Calculated properties

| crystal | symmetry | case | functional | remark | result |
|---|---|---|---|---|---|
| NiAl | Pm-3m, no. 221 | randomly distributed substitutional B on Al sites, Al-site fraction 6%, overall site fraction 2.8/100 | DFT (PBEsol) | many defects may have changed form on relaxing | DOS at EF 0.38 states/(eV atom) |
| interstitial hydrogen in amorphous indium tin oxide (In:Sn = 9:1) | - | - | HSE06 (relaxed in HSE06) | a learned potential made the glass; not checked against measurements; the RPA puts such levels lower in energy; some of its traps are shallow in r2SCAN, and may ionise in a larger cell | standard deviation among samples of the (+1/-1) adiabatic transition level, each charge's most stable site 0.06 eV |
| In-Ga-O in the amorphous phase (In:Ga at. ratio 3:1) | - | O atom (bonded to 2 In and 1 Ga; 2.72 Å from the defect) at interstitial H (charge -1; as a hydroxyl; nearest metals Ga at 2.3 Å, In at 2.6 Å, In at 2.8 Å, Ga at 3.0 Å and In at 3.3 Å) | LAK on r²SCAN geometries | such values missed their lab check; a learned potential made the glass; the structure isn't a minimum in HSE06; it may ionize in a larger cell; metals trap two of the electrons, and in HSE06 such forms are almost never as stable as charge +1; includes a lasting rearrangement of the glass | ¹⁷O NMR quadrupolar coupling parameter C_Q 4.57 MHz |
| AlN | - | Ga atom occupying an Al lattice site neighboring a C atom occupying a N lattice site (Ga(Al)–C(N)), charge +1, spin 1, about C1 symmetry, nucleus: Al with 3 N at 1.85 to 1.89 Å and 1 C at 1.98 Å, 1.98 Å from the atom with the most spin | r²SCAN on HSE06 geometries | - | ²⁷Al quadrupolar coupling constant -4.00 MHz; Voronoi atomic spin population ρ 0.010 electrons |
| GaN | - | vacancy on the N sublattice neighboring an In atom occupying a Ga lattice site (V(N)–In(Ga)), charge 0, spin 1/2, about Cs symmetry, nucleus: N with 4 Ga at 1.94 to 1.95 Å, 5.05 Å from the atom with the most spin, mean of 2 alike | r²SCAN on HSE06 geometries | - | ¹⁴N nuclear quadrupole coupling constant 0.19 MHz; Voronoi atomic spin population ρ 0.044 electrons |
| the aqueous cleavage of the Si-O bond of Si(OH)3-OAl(OH)2(H2O) (a cluster model of a silicate of Al) by HF with H3O⁺ | - | 3 further explicit waters, etchant at 1 mol/L, its parts already together, associative path | LC-ωPBE-D3(BJ)/SMD//B3LYP-D4 | this method missed its lab check; includes the metal's uptake of water; the metal may hold too few waters; forms with a further bridge, which can be much lower, were left out | Gibbs free energy of the product complex relative to the separated reactants at 25 °C -42.7 kJ/mol |
| zircon (ZrSiO4) | - | Y atom occupying a Zr lattice site neighboring a P atom occupying a Si lattice site (Y(Zr)–P(Si)), charge +1, spin 1/2, about Cs symmetry, nucleus: Y with 8 O at 2.20 to 2.50 Å, part of the defect, 2.5 Å from the atom with the most spin | r²SCAN on HSE06 geometries | - | Voronoi atomic spin population ρ -0.004 electrons |
| WSi2 | I4/mmm | Rh on W's site, rich limits set by the pure elements or spontaneous vacancies, ignoring other compounds | RPBE on r²SCAN geometries | not checked against measurements; may not be converged with the cell's size | dissolution energy of Rh from bulk Rh (W-rich) 0.75 eV; dissolution energy of Rh from bulk Rh (Si-rich) -0.16 eV |